When copper impurity atoms dissolved in HfC (Fm-3m) (rich limits from the elemental reference phases or the onset of spontaneous vacancy formation, neglecting secondary compound phases) is calculated with optB86b-vdW on r2SCAN geometries (remark: not checked against measurements), the activation energy for interstitial diffusion at equilibrium under Hf-rich conditions, referenced to the most stable site is 5.06 eV and the activation energy for interstitial diffusion at equilibrium under C-rich conditions, referenced to the most stable site is 3.64 eV.
When dissolved Na in HfN (Fm-3m) (rich limits set by the pure elements or spontaneous vacancies, ignoring other compounds) is calculated with optB86b-vdW on r2SCAN geometries (remark: not checked against measurements), the activation energy for interstitial diffusion at equilibrium under Hf-rich conditions, referenced to the most stable site is 9.73 eV and the activation energy for interstitial diffusion at equilibrium under N-rich conditions, referenced to the most stable site is 11.39 eV.
We ran optB86b-vdW on r2SCAN geometries on titanium impurity atoms dissolved in MoN (Pnma) (rich limits from the elemental reference phases or the onset of spontaneous vacancy formation, neglecting secondary compound phases) (remark: not checked against measurements; the perfect host can distort, which makes this less sure; this route is in doubt) and found that its activation energy for interstitial diffusion at equilibrium under Mo-rich conditions, referenced to the most stable site is 9.27 eV and its activation energy for interstitial diffusion at equilibrium under N-rich conditions, referenced to the most stable site is 10.34 eV.
We ran PBEsol on r2SCAN geometries on tin impurity atoms dissolved in ZrN (Fm-3m) (rich limits from the elemental reference phases or the onset of spontaneous vacancy formation, neglecting secondary compound phases) (remark: not checked against measurements) and found that its activation energy for interstitial diffusion at equilibrium under Zr-rich conditions, referenced to the most stable site is 9.54 eV and its activation energy for interstitial diffusion at equilibrium under N-rich conditions, referenced to the most stable site is 12.52 eV.
We ran r2SCAN on dissolved Ti in NiSi (Pnma) (rich limits set by the pure elements or spontaneous vacancies, ignoring other compounds) (remark: not checked against measurements) and found that its activation energy for interstitial diffusion at equilibrium under Ni-rich conditions, referenced to the most stable site is 4.52 eV and its activation energy for interstitial diffusion at equilibrium under Si-rich conditions, referenced to the most stable site is 3.69 eV.
We ran r2SCAN on cobalt impurity atoms dissolved in Ti2N (P42/mnm) (rich limits from the elemental reference phases or the onset of spontaneous vacancy formation, neglecting secondary compound phases) (remark: not checked against measurements) and found that its activation energy for interstitial diffusion at equilibrium under Ti-rich conditions, referenced to the most stable site is 1.52 eV and its activation energy for interstitial diffusion at equilibrium under N-rich conditions, referenced to the most stable site is 3.03 eV.
When gallium impurity atoms dissolved in TiSi2 (Fddd) (rich limits from the elemental reference phases or the onset of spontaneous vacancy formation, neglecting secondary compound phases) is calculated with r2SCAN (remark: not checked against measurements), the activation energy for interstitial diffusion at equilibrium under Ti-rich conditions, referenced to the most stable site is 3.54 eV and the activation energy for interstitial diffusion at equilibrium under Si-rich conditions, referenced to the most stable site is 2.74 eV.
When nickel impurity atoms dissolved in CoSi2 (Fm-3m) (rich limits from the elemental reference phases or the onset of spontaneous vacancy formation, neglecting secondary compound phases) is calculated with RPBE on r2SCAN geometries (remark: not checked against measurements), the activation energy for interstitial diffusion at equilibrium under Co-rich conditions, referenced to the most stable site is 2.63 eV and the activation energy for interstitial diffusion at equilibrium under Si-rich conditions, referenced to the most stable site is 3.23 eV.